First-principles data

Compound	Space group	Functional	Excess enthalpy over a mechanical mixture of Cm Ga₄P₃As and Cm Al₄P₃As [meV atom⁻¹]
AlGa₃P₃As	Cm	LDA	1.659